First-principles data

Crystal & Space group & System & Functional & Result \\
\hline
monoclinic ZnGaInO4 & P2/m & (Va_O + Va_Ga) complex, Ga and Zn ordered in rows, charge 0, spin 1/2, on the O site with 2 Ga and 2 Zn at a mean 1.99 Å, about C1 symmetry, nucleus: In with 6 O at 2.10 to 2.26 Å, 4.75 Å from the atom with the most spin & PBEsol on HSE06 geometries & ¹¹⁵In nuclear quadrupole coupling constant 190 MHz; spin density integrated over the atom's Voronoi cell 0.000 electrons \\
quartz (SiO2) & P3221 & (O_i + Ge_Si) complex, charge -2 & r2SCAN meta-GGA & O Bader charge (one atom, 0.6 Å from the defect center) -1.48 e; Si Bader charge (one atom, 1.2 Å from the defect center) 3.24 e; O Bader charge (one atom, 1.8 Å from the defect center) -1.61 e; O Bader charge (one atom, 2.3 Å from the defect center) -1.42 e; O Bader charge (one atom, 2.5 Å from the defect center) -1.62 e; Si Bader charge (one atom, 2.6 Å from the defect center) 3.24 e \\